formula, case, method, remark, "H binding energy, interstitial reference 7.0 Å into the 4H-SiC (positive = bound), n-type limit with E_F at the 4H-SiC CBM [eV]"
B_C + H near the 4H-SiC/SiO2 interface (polar faces), "3.8 Å into the 4H-SiC from interface 1, the Si face, (0001), of 4H-SiC against SiO2", DFT-r2SCAN, one site in one model; the passivant doesn't stay bonded at the defect; not checked against measurements, -0.41